Crystal & Case & Functional & Remark & Result \\
\hline
vanadium on Mo's site beside O on S's site in free-standing monolayer 2H-MoS2 & - & HSE06 & the spin is unsure; such sites, shapes and spins missed their lab check & total spin moment, charge state +1 2 Bohr magnetons \\
missing O atom with N added, near the boundary of amorphous SiO$_2$ on amorphous InGaZnO$_4$ & 0.8 Å into the amorphous InGaZnO4 from interface 1 & HSE06 & one site in one model & net magnetic moment (spin only) in charge state +3 2 Bohr magnetons; nearest-neighbour distance of the N atom (N–O), q = +3 1.204 Å; IAO charge on the nitrogen atom (q = +3) -0.21 e; largest Hirshfeld-projected spin on any one atom, an O atom, charge state +3 0.83 Bohr magnetons \\
V_O–2H complex near the interface of a-Al$_2$O$_3$ on a-In$_3$GaZn$_2$O$_8$ & 0.4 Å into the amorphous Al2O3 from interface 2 & HSE06 & one site in one model & net magnetic moment (spin only) in charge state +2 0.00 Bohr magnetons \\
an adatom of O on free-standing monolayer 1T-ZrSe2 & - & HSE06 & the same atoms are lower as another defect; a carrier spreads over the cell; such sites, shapes and spins missed their lab check & total spin moment, charge state +1 1 Bohr magnetons; distance from O to the nearest Se atom, charge state q = +1 1.99 Å; Bader charge of the O atom in charge state +1 -1.16 e; total spin moment, charge state -1 1 Bohr magnetons; distance from O to the nearest Zr atom, charge state q = -1 1.75 Å; height of the O atom above the outermost atomic plane (q = -1) 1.18 Å \\
an O vacancy near the interface of SiO2 on the polar faces of 4H-SiC & 2.5 Å into the amorphous SiO2 from interface 2, the C face, (000-1), of 4H-SiC against SiO2, at a site bonded to 2 Si & HSE06 & one site in one model & net magnetic moment (spin only) in charge state +2 0.00 Bohr magnetons; d(Si–Si), shortest across the vacancy in the +2 charge state 5.12 Å \\
Co substituting for W in free-standing monolayer 2H-WSe$_2$ & - & HSE06 & such sites, shapes and spins missed their lab check & total spin moment, charge state -1 4 Bohr magnetons; distance from Co to the nearest Se atom, charge state q = -1 2.53 Å; Bader charge of the Co atom in charge state -1 0.80 e; total spin moment, charge state -2 5 Bohr magnetons; distance from Co to the nearest Se atom, charge state q = -2 2.53 Å; Bader charge of the Co atom in charge state -2 0.83 e \\
Si dangling bond (backed by two Si and one O) near the interface of SiO2 on Si(001) under 1.5% biaxial tension & 0.8 Å into the Si from interface 2 & HSE06 & one site in one model & net magnetic moment (spin only) in charge state -1 0.00 Bohr magnetons; nearest-neighbour distance of the Si atom (Si–O), q = -1 1.681 Å; IAO charge on the silicon atom (q = -1) 0.28 e \\
Cr substituting for S in free-standing monolayer 2H-WS$_2$ & - & HSE06 & such sites, shapes and spins missed their lab check & total spin moment, charge state +1 5 Bohr magnetons; distance from Cr to the nearest W atom, charge state q = +1 2.90 Å; Bader charge of the Cr atom in charge state +1 0.75 e; distance from Cr to the nearest W atom, charge state q = 0 2.73 Å; Bader charge of the Cr atom in charge state 0 0.72 e; distance from Cr to the nearest W atom, charge state q = -1 2.73 Å \\
V_O–2H complex near the interface of a-Al$_2$O$_3$ on a-SiO$_2$ & 1.2 Å into the amorphous Al2O3 from interface 1 & HSE06 & one site in one model & net magnetic moment (spin only) in charge state +2 0.00 Bohr magnetons \\
Si vacancy near the interface of pseudomorphic Si$_{0.75}$Ge$_{0.25}$ on Si(001) & 7.5 Å into the Si from interface 1, at a site bonded to 4 Si & HSE06 & one site in one model & net magnetic moment (spin only) in charge state -2 0.00 Bohr magnetons; d(Si–Si), shortest across the vacancy in the -2 charge state 2.63 Å \\
single Ti atom adsorbed on the Se side of free-standing 2H Janus MoSSe monolayer & - & HSE06 & the same atoms are lower as another defect; such sites, shapes and spins missed their lab check & total spin moment, charge state +2 2 Bohr magnetons; distance from Ti to the nearest Se atom, charge state q = +2 2.53 Å; height of the Ti atom above the outermost atomic plane (q = +2) 1.63 Å; Bader charge of the Ti atom in charge state +2 1.36 e; total spin moment, charge state +1 3 Bohr magnetons; distance from Ti to the nearest Se atom, charge state q = +1 2.62 Å \\
interstitial H near the a-Al$_2$O$_3$/a-InGa$_3$Zn$_2$O$_8$ interface & 0.6 Å into the amorphous InGa3Zn2O8 from interface 1, bonded to 1 O at charge +1, bonded to 1 Zn at charge -1 & HSE06 & one site in one model & net magnetic moment (spin only) in charge state +1 0.00 Bohr magnetons; nearest-neighbour distance of the H atom (H–O), q = +1 0.969 Å; IAO charge on the hydrogen atom (q = +1) 0.38 e \\
O vacancy in the vicinity of the a-SiO$_2$/a-HfO$_2$ interface & 2.7 Å into the amorphous HfO2 from interface 1, at a site bonded to 3 Hf & HSE06 & one site in one model & net magnetic moment (spin only) in charge state 0 0.00 Bohr magnetons; d(Hf–Hf), shortest across the vacancy in the 0 charge state 3.41 Å \\
Ru on Pt's site in free-standing monolayer 1T-PtS2 & - & HSE06 & such sites, shapes and spins missed their lab check & total spin moment, charge state -1 1 Bohr magnetons; distance from Ru to the nearest S atom, charge state q = -1 2.39 Å; Bader charge of the Ru atom in charge state -1 0.86 e; total spin moment, charge state -2 0.0 Bohr magnetons; distance from Ru to the nearest S atom, charge state q = -2 2.37 Å; Bader charge of the Ru atom in charge state -2 0.68 e \\
threefold-coordinated N with a dangling bond (bonded to three Ga) near the Al$_2$O$_3$/Al$_{0.25}$Ga$_{0.75}$N(0001) interface & 1.2 Å into the Al0.25Ga0.75N from interface 2, the N face, (000-1), of Al0.25Ga0.75N against Al2O3 & HSE06 & one site in one model & net magnetic moment (spin only) in charge state 0 1 Bohr magnetons; nearest-neighbour distance of the N atom (N–Ga), q = 0 1.941 Å; IAO charge on the nitrogen atom (q = 0) -0.57 e; largest Hirshfeld-projected spin on any one atom, an N atom, charge state 0 0.77 Bohr magnetons \\
three-coordinated Si dangling-bond site (all three neighbours Si) near the interface of Al-doped HfO$_2$/SiO$_2$ on a Si(001) substrate & 0.7 Å into the Si from interface 4, the lower (001) face of Si against SiO2 & HSE06 & one site in one model & net magnetic moment (spin only) in charge state 0 1 Bohr magnetons; nearest-neighbor distance of the Si atom, to Si, charge state 0 2.315 Å; IAO charge on the silicon atom (q = 0) -0.04 e; largest Hirshfeld-projected spin on any one atom, an Si atom, charge state 0 0.55 Bohr magnetons \\